1. SnRb2O3 (Cmc2_1): r²SCAN energy separation between the highest and second-highest valence bands at the VBM k-point 0.21 eV, smallest splitting between the lowest and next conduction bands near the conduction band minimum 2.79 eV, smallest separation ΔE_min to the next band for near-edge hole states 0.08 eV
2. CaSi2H4I2 (Fmm2): r²SCAN energy separation between the highest and second-highest valence bands at the VBM k-point 0.50 eV, smallest splitting between the lowest and next conduction bands near the conduction band minimum 0.17 eV, smallest separation ΔE_min to the next band for near-edge hole states 0.40 eV, ⟨m_h*⟩ parallel to the layers (r²SCAN) 0.36 m_e
3. tetragonal TiPbO3: r²SCAN energy separation between the highest and second-highest valence bands at the VBM k-point 2.38 eV, smallest splitting between the lowest and next conduction bands near the conduction band minimum 1.01 eV, smallest separation ΔE_min to the next band for near-edge hole states 2.11 eV
4. AlReSi (P4/nmm): r²SCAN+rVV10 energy separation between the highest and second-highest valence bands at the VBM k-point 0.13 eV, smallest splitting between the lowest and next conduction bands near the conduction band minimum 1.45 eV, smallest separation ΔE_min to the next band for near-edge hole states 0.09 eV, average effective mass of the heavier carrier 0.52 m_e, e–h directional contrast 23.6
5. Sn2HgS5 (P2_1/m): r²SCAN+rVV10 energy separation between the highest and second-highest valence bands at the VBM k-point 0.47 eV, smallest splitting between the lowest and next conduction bands near the conduction band minimum 0.30 eV, smallest separation ΔE_min to the next band for near-edge hole states 0.27 eV, smallest principal electron effective mass in the layer plane 0.56 m_e, in-plane electron effective mass anisotropy ratio (max/min) 1.5
6. rock-salt AgBr (Fm-3m): r²SCAN+rVV10 energy separation between the highest and second-highest valence bands at the VBM k-point 0.00 eV, smallest separation ΔE_min to the next band for near-edge hole states 0.00 eV, abs(E_c↑ − E_c↓) 0.00 eV, splitting between the spin-up and spin-down valence band maxima 0.00 eV, average effective mass of the heavier carrier 0.66 m_e, ⟨m*⟩(heavier carrier)/⟨m*⟩(lighter carrier) 3.00
7. Nb3Sr2RbO10 (P4/mmm): a calculation of effective masses (r²SCAN on HSE06's structure, without spin-orbit coupling) energy separation between the highest and second-highest valence bands at the VBM k-point 0.00 eV, smallest r2SCAN-calculated vertical energy difference between the electron band and the next band near the CB edge 0.43 eV, smallest separation ΔE_min to the next band for near-edge hole states 0.00 eV
8. Cd7Se6Cl2 (Pm): r²SCAN+rVV10 energy separation between the highest and second-highest valence bands at the VBM k-point 0.14 eV, smallest splitting between the lowest and next conduction bands near the conduction band minimum 1.62 eV, smallest separation ΔE_min to the next band for near-edge hole states 0.08 eV, average effective mass of the heavier carrier 0.87 m_e
9. Ruddlesden–Popper Ta2SrK2O7: r²SCAN energy separation between the highest and second-highest valence bands at the VBM k-point 0.04 eV, smallest splitting between the lowest and next conduction bands near the conduction band minimum 0.10 eV, smallest separation ΔE_min to the next band for near-edge hole states 0.00 eV
10. MnLiN (P4/nmm): r²SCAN energy separation between the highest and second-highest valence bands at the VBM k-point 0.00 eV, smallest splitting between the lowest and next conduction bands near the conduction band minimum 0.00 eV, smallest separation ΔE_min to the next band for near-edge hole states 0.00 eV
11. Mn2NaSbSe (P4mm): r²SCAN energy separation between the highest and second-highest valence bands at the VBM k-point 0.58 eV, smallest splitting between the lowest and next conduction bands near the conduction band minimum 0.26 eV, smallest separation ΔE_min to the next band for near-edge hole states 0.48 eV
12. ReLi2Na3O6 (C2/m): r²SCAN energy separation between the highest and second-highest valence bands at the VBM k-point 0.22 eV, smallest splitting between the lowest and next conduction bands near the conduction band minimum 0.15 eV, smallest separation ΔE_min to the next band for near-edge hole states 0.08 eV, abs(E_c↑ − E_c↓) 0.00 eV, splitting between the spin-up and spin-down valence band maxima 0.00 eV, average effective mass of the heavier carrier 4.56 m_e